Crystal & Symmetry & Theory & Result \\
\hline
Ba$_{2}$ZnSe$_{3}$ & Pnma, no. 62 & r2SCAN+rVV10 & G 24 GPa; modulus of elasticity 61 GPa \\
Cu$_{3}$Ga$_{3}$Si$_{5}$P$_{8}$S$_{4}$ & C2, no. 5 & HSE06 with spin-orbit coupling where it matters, averaged at 300 K, over all directions & direction-averaged hole mass from HSE06 0.49 mₑ \\
Ru$_{3}$B (2-1-11) & P-31m, no. 162 & r2SCAN & WF 5.10 eV \\
LaSbSiO6 & P312 & r2SCAN & calculated energy band gap 4.70 eV \\
Mn$_{2}$Pt$_{2}$Cu$_{3}$ & C2/m, no. 12 & HSE06 & calculated energy band gap 0.00 eV \\
W$_{2}$Co$_{3}$Si Laves phase & - & r2SCAN & spin polarization P of the electric current (P < 0 for minority spin) 17 %; ħω_p (minimum over directions) 2.66 eV; maximum plasma frequency over all directions 3.32 eV; ρλ product 14.0 10⁻¹⁶ Ω m²; ρλ along the best axis 11.3 10⁻¹⁶ Ω m²; resistivity scaling figure of merit ρ$_{0}$ × λ (worst axis) 15.8 10⁻¹⁶ Ω m² \\
ZnPtO$_{2}$ & P4$_{2}$/mmc, no. 131 & HSE06 & calculated energy band gap 1.78 eV \\
Hf$_{2}$ZrO$_{5}$Se & P2$_{1}$/c, no. 14 & HSE06 & calculated min. direct gap 2.51 eV \\